[hybrid DFT (HSE06)] ordered Ga0.125Al0.875N (space group #8), H_N, at the 4b lattice site of an ordered alloy, surrounded by 3 aluminum and 1 gallium atoms averaging 1.90 Å from the site: closest hydrogen–gallium distance, charge state +2 = 2.04 angstrom, distance of the H atom from the lattice site, charge +2 = 0.11 angstrom, closest hydrogen–aluminum distance, charge state 0 = 1.67 angstrom, distance of the H atom from the lattice site, charge 0 = 1.13 angstrom, closest hydrogen–aluminum distance, charge state -1 = 1.72 angstrom, distance of the H atom from the lattice site, charge -1 = 1.19 angstrom